First-principles data

- UNa₂F₈ (I4/mmm, No. 139): r2SCAN + SOC energy separation of the spin-split valence bands 0.00 meV, k-linear spin-splitting coefficient of the valence band 0.00 eV Å, SOC-induced conduction-band spin splitting 0.00 meV, k-linear conduction-band spin-splitting coefficient 0.00 eV Å
- ThCuKSe₂S (Cmcm, No. 63): r2SCAN + SOC energy separation of the spin-split valence bands 0.00 meV, k-linear spin-splitting coefficient of the valence band 0.00 eV Å, SOC-induced conduction-band spin splitting 0.00 meV, k-linear conduction-band spin-splitting coefficient 0.00 eV Å
- BaAuSeF (Cmme): r2SCAN + SOC energy separation of the spin-split valence bands 0.00 meV, k-linear spin-splitting coefficient of the valence band 0.00 eV Å, SOC-induced conduction-band spin splitting 0.00 meV, k-linear conduction-band spin-splitting coefficient 0.00 eV Å
- RbAgCeBr6 (P-31c): r2SCAN + SOC energy separation of the spin-split valence bands 0.00 meV, k-linear spin-splitting coefficient of the valence band 0.00 eV Å, SOC-induced conduction-band spin splitting 0.00 meV, k-linear conduction-band spin-splitting coefficient 0.00 eV Å
- C₂₈H₁₄Cl₂N₄ (P-1, No. 2): r2SCAN + SOC energy separation of the spin-split valence bands 0.00 meV, k-linear spin-splitting coefficient of the valence band 0.00 eV Å, SOC-induced conduction-band spin splitting 0.00 meV, k-linear conduction-band spin-splitting coefficient 0.00 eV Å
- AgAuCl4 (C2/c): r2SCAN + SOC energy separation of the spin-split valence bands 0.00 meV, k-linear spin-splitting coefficient of the valence band 0.00 eV Å, SOC-induced conduction-band spin splitting 0.00 meV, k-linear conduction-band spin-splitting coefficient 0.00 eV Å
- Ba₂KP₅O₁₅ (Pc, No. 7): r2SCAN + SOC energy separation of the spin-split valence bands 0.00 meV, SOC-induced conduction-band spin splitting 0.00 meV
- K₃Mo₄O₁₃F·3H₂O (P-1, No. 2): r2SCAN + SOC energy separation of the spin-split valence bands 0.00 meV, k-linear spin-splitting coefficient of the valence band 0.00 eV Å, SOC-induced conduction-band spin splitting 0.00 meV, k-linear conduction-band spin-splitting coefficient 0.00 eV Å
- Bi₂BaF₈ (C2/m, No. 12): r2SCAN + SOC energy separation of the spin-split valence bands 0.00 meV, k-linear spin-splitting coefficient of the valence band 0.00 eV Å, SOC-induced conduction-band spin splitting 0.00 meV, k-linear conduction-band spin-splitting coefficient 0.00 eV Å
- C16H12O5Zn (P2/c): r2SCAN + SOC energy separation of the spin-split valence bands 0.00 meV, k-linear spin-splitting coefficient of the valence band 0.00 eV Å, SOC-induced conduction-band spin splitting 0.00 meV, k-linear conduction-band spin-splitting coefficient 0.00 eV Å
- C₈H₁₂BrN₃O₃S (P2₁, No. 4): r2SCAN + SOC energy separation of the spin-split valence bands 0.00 meV, SOC-induced conduction-band spin splitting 0.00 meV
- Al₂MgSe₄ (P-42m, No. 111): r2SCAN + SOC energy separation of the spin-split valence bands 0.00 meV, SOC-induced conduction-band spin splitting 0.00 meV
- Ga₃RbP₆O₂₀ (C222₁, No. 20): r2SCAN + SOC energy separation of the spin-split valence bands 3 meV, SOC-induced conduction-band spin splitting 0.00 meV
- Si₂Te₂I (P-1, No. 2): r2SCAN + SOC energy separation of the spin-split valence bands 0.00 meV, k-linear spin-splitting coefficient of the valence band 0.00 eV Å, SOC-induced conduction-band spin splitting 0.00 meV, k-linear conduction-band spin-splitting coefficient 0.00 eV Å
- K2AgNbS4 (Fddd): r2SCAN + SOC energy separation of the spin-split valence bands 0.00 meV, k-linear spin-splitting coefficient of the valence band 0.00 eV Å, SOC-induced conduction-band spin splitting 0.00 meV, k-linear conduction-band spin-splitting coefficient 0.00 eV Å
- BiY₂SbO₈ (Cmmm, No. 65): r2SCAN + SOC energy separation of the spin-split valence bands 0.00 meV, k-linear spin-splitting coefficient of the valence band 0.00 eV Å, SOC-induced conduction-band spin splitting 0.00 meV, k-linear conduction-band spin-splitting coefficient 0.00 eV Å
- PtSrBr₆ (C2/c, No. 15): r2SCAN + SOC energy separation of the spin-split valence bands 0.00 meV, k-linear spin-splitting coefficient of the valence band 0.00 eV Å, SOC-induced conduction-band spin splitting 0.00 meV, k-linear conduction-band spin-splitting coefficient 0.00 eV Å
- C₁₇H₂₆N₂O₉ (P1, No. 1): r2SCAN + SOC energy separation of the spin-split valence bands 0.00 meV, SOC-induced conduction-band spin splitting 0.00 meV
- AcGaP₂O₈ (P-3, No. 147): r2SCAN + SOC energy separation of the spin-split valence bands 0.00 meV, k-linear spin-splitting coefficient of the valence band 0.00 eV Å, SOC-induced conduction-band spin splitting 0.00 meV, k-linear conduction-band spin-splitting coefficient 0.00 eV Å
- GaNaK₂P₂ (Ibam, No. 72): r2SCAN + SOC energy separation of the spin-split valence bands 0.00 meV, k-linear spin-splitting coefficient of the valence band 0.00 eV Å, SOC-induced conduction-band spin splitting 0.00 meV, k-linear conduction-band spin-splitting coefficient 0.00 eV Å
- SeICl (P1, No. 1): r2SCAN + SOC energy separation of the spin-split valence bands 41 meV, k-linear spin-splitting coefficient of the valence band 0.45 eV Å, SOC-induced conduction-band spin splitting 36 meV
- KTl2GaF6 (Fm-3m): r2SCAN + SOC energy separation of the spin-split valence bands 0.00 meV, k-linear spin-splitting coefficient of the valence band 0.00 eV Å, SOC-induced conduction-band spin splitting 0.00 meV, k-linear conduction-band spin-splitting coefficient 0.00 eV Å
- BaLu2F8 (C2/m): r2SCAN + SOC energy separation of the spin-split valence bands 0.00 meV, k-linear spin-splitting coefficient of the valence band 0.00 eV Å, SOC-induced conduction-band spin splitting 0.00 meV, k-linear conduction-band spin-splitting coefficient 0.00 eV Å
- C₁₈H₂₄N₆NiS₄ (C2, No. 5): r2SCAN + SOC energy separation of the spin-split valence bands 1 meV, SOC-induced conduction-band spin splitting 0.00 meV
- C₁₁H₆N₂O (P2₁/c, No. 14): r2SCAN + SOC energy separation of the spin-split valence bands 0.00 meV, k-linear spin-splitting coefficient of the valence band 0.00 eV Å, SOC-induced conduction-band spin splitting 0.00 meV, k-linear conduction-band spin-splitting coefficient 0.00 eV Å
- Ge₅F₁₂ (P2₁/c, No. 14): r2SCAN + SOC energy separation of the spin-split valence bands 0.00 meV, k-linear spin-splitting coefficient of the valence band 0.00 eV Å, SOC-induced conduction-band spin splitting 0.00 meV, k-linear conduction-band spin-splitting coefficient 0.00 eV Å
- Cs₃BiAs₂O₈ (P-3m1, No. 164): r2SCAN + SOC energy separation of the spin-split valence bands 0.00 meV, k-linear spin-splitting coefficient of the valence band 0.00 eV Å, SOC-induced conduction-band spin splitting 0.00 meV, k-linear conduction-band spin-splitting coefficient 0.00 eV Å
- ordered Mg₀.₅Hg₀.₅S (P3m1, No. 156): r2SCAN + SOC energy separation of the spin-split valence bands 8 meV, k-linear spin-splitting coefficient of the valence band 0.10 eV Å, SOC-induced conduction-band spin splitting 0.00 meV, k-linear conduction-band spin-splitting coefficient 0.07 eV Å
- ScSrKCl₆ (P-31c, No. 163): r2SCAN + SOC energy separation of the spin-split valence bands 0.00 meV, k-linear spin-splitting coefficient of the valence band 0.00 eV Å, SOC-induced conduction-band spin splitting 0.00 meV, k-linear conduction-band spin-splitting coefficient 0.00 eV Å
- Rb2KAsO4 (I-42m): r2SCAN + SOC energy separation of the spin-split valence bands 0.00 meV, SOC-induced conduction-band spin splitting 0.00 meV
- C₁₂H₁₁BrO₄ (P-1, No. 2): r2SCAN + SOC energy separation of the spin-split valence bands 0.00 meV, k-linear spin-splitting coefficient of the valence band 0.00 eV Å, SOC-induced conduction-band spin splitting 0.00 meV, k-linear conduction-band spin-splitting coefficient 0.00 eV Å
- K3IF8 (I4/mmm): r2SCAN + SOC energy separation of the spin-split valence bands 0.00 meV, k-linear spin-splitting coefficient of the valence band 0.00 eV Å, spin-orbit split-off energy of the conduction band 0.99 eV, SOC-induced conduction-band spin splitting 0.00 meV, k-linear conduction-band spin-splitting coefficient 0.00 eV Å